First-principles data

Crystal; Space group; System; Method; Remark; Result
PtGeS (1 1 0); Pca2_1; 8.3 Å film; GGA-PBEsol; -; work function 5.3 eV
Sc3RhIn3Sn2 (10-10); P-62m; 6.3 Å film; GGA-PBEsol; -; density of states within about 0.2 eV of the Fermi level 0.733 states/eV per atom
Rh3Pt; I4/mmm; (100) surface, 7.6 Å film; HISS; doubtful: it includes the strain energy of another functional's geometry; surface energy 2.7 J/m²
Pd5Au4Ag2; P-1; (010) surface, 9.6 Å film; r²SCAN; -; "mean distance to the nearest neighbour 2.758 Å; distance between the film's outermost nuclei 8.922 Å; shortest distance between two atoms 2.699 Å"
V5Cr4 (1 1 0); I4/mmm; 12.3 Å film; MACE-MPA-0 (machine-learned potential); -; surface energy 2.6 J/m²
SrPdSn3; I4mm; neutral missing palladium atom, 25-atom cell; r²SCAN; -; "mean outward shift of the defect site's first shell of neighbours -0.154 Å; largest shift of a host atom 0.219 Å"
In5Al2As7; I-4m2; neutral As vacancy (site 3 of 4), 28-atom cell; LDA; doubtful; "net spin moment of the cell 0.000 μB; largest spin moment on one atom 0.000 μB"
Ca3MgO4; Pmmm; neutral native magnesium interstitial, 32-atom cell, from the pure elements; LDA; doubtful: it includes the strain energy of another functional's geometry; formation energy 5.1 eV